First-principles data

TiAl₃ (space group I4/mmm, tetragonal), Ta diffusion via vacancies, substitutional on the Al site, paired with V_Al | PBEsol on r²SCAN geometries (remark: not checked against measurements; a lower, disordered structure isn't counted; an upper bound; activation energies built on it missed their lab check) | migration barrier (within the (001) plane): 1.33 eV | upper bound on the migration barrier (in all three dimensions): 1.82 eV | top of the highest hop in which the guest moves (above the lowest guest-vacancy pair): 0.87 eV
ZrN (space group Fm3̄m, cubic), Ni diffusion via vacancies, substitutional on the N site, paired with V_N | RPBE on r²SCAN geometries (remark: not checked against measurements; activation energies built on it missed their lab check) | migration barrier (in all three dimensions): 2.79 eV | top of the highest hop in which the guest moves (above the lowest guest-vacancy pair): 2.48 eV